{"formula": "Lu₆O₁₂W", "sg": "R3̄", "case": "lutetium interstitial (Luᵢ), optimal growth conditions for forming the defect", "xc": "r2SCAN with HSE06 band edges", "formation energy ΔE_f with the Fermi level at the center of the bandgap [eV]": 1.59}
{"formula": "Mg2GeO4", "sg": "Pnma", "case": "Ge on Mg's site, site 4c at 0.22 0.25 0.49, in the growth that favours it most", "xc": "r2SCAN with HSE06 band edges", "remark": "further charges may be stable", "formation energy ΔE_f with the Fermi level at the center of the bandgap [eV]": 0.31}
{"formula": "LaZnSbO", "sg": "P4/nmm", "case": "N on O's site, in the growth that favours it most", "xc": "r2SCAN with HSE06 band edges", "formation energy ΔE_f with the Fermi level at the center of the bandgap [eV]": 0.20}
{"formula": "rutile O₂Ti", "case": "interstitial carbon (Cᵢ), optimal growth conditions for forming the defect", "xc": "r2SCAN with HSE06 band edges", "formation energy ΔE_f with the Fermi level at the center of the bandgap [eV]": -0.92}
{"formula": "AsCdGeP", "sg": "I2₁2₁2₁", "case": "gadolinium incorporated on the cadmium sublattice (GdCd), optimal growth conditions for forming the defect", "xc": "r2SCAN with HSE06 band edges", "formation energy ΔE_f with the Fermi level at the center of the bandgap [eV]": 1.79}
{"formula": "Ag₂BaMgO₈V₂", "sg": "P3̄", "case": "potassium incorporated on the barium sublattice (K_{Ba}), in equilibrium with the host's decomposition products", "xc": "r2SCAN with HSE06 band edges", "remark": "further charges may be stable", "formation energy ΔE_f with the Fermi level at the center of the bandgap [eV]": -0.23}
{"formula": "Ca₂O₁₀Si₂TiZr", "sg": "P1̄", "case": "niobium incorporated on the zirconium sublattice (NbZr), optimal growth conditions for forming the defect", "xc": "r2SCAN with HSE06 band edges", "remark": "further charges may be stable", "formation energy ΔE_f with the Fermi level at the center of the bandgap [eV]": -1.42}
{"formula": "B₂O₆TiZn", "sg": "P2₁/c", "case": "niobium incorporated on the titanium sublattice (NbTi), optimal growth conditions for forming the defect", "xc": "r2SCAN with HSE06 band edges", "remark": "further charges may be stable", "formation energy ΔE_f with the Fermi level at the center of the bandgap [eV]": -0.85}
{"formula": "O₃SrTi", "sg": "P4mm", "case": "aluminum incorporated on the titanium sublattice (AlTi), optimal growth conditions for forming the defect", "xc": "r2SCAN with HSE06 band edges", "remark": "By its imaginary polar vibration the perfect crystal would distort at 0 K, and these numbers are for the undistorted form", "formation energy ΔE_f with the Fermi level at the center of the bandgap [eV]": -0.12}
{"formula": "F₆GaK₂Li", "sg": "Fm3̄m", "case": "gallium interstitial (Gaᵢ), optimal growth conditions for forming the defect", "xc": "r2SCAN with HSE06 band edges", "remark": "further charges may be stable", "formation energy ΔE_f with the Fermi level at the center of the bandgap [eV]": 1.53}
{"formula": "BaLa₂O₄", "sg": "Fd3̄m", "case": "vanadium incorporated on the lanthanum sublattice, optimal growth conditions for forming the defect", "xc": "r2SCAN with HSE06 band edges", "remark": "further charges may be stable", "formation energy ΔE_f with the Fermi level at the center of the bandgap [eV]": 0.80}
{"formula": "cubic AsB", "case": "boron interstitial (Bᵢ), optimal growth conditions for forming the defect", "xc": "r2SCAN with HSE06 band edges", "remark": "further charges may be stable", "formation energy ΔE_f with the Fermi level at the center of the bandgap [eV]": 5.52}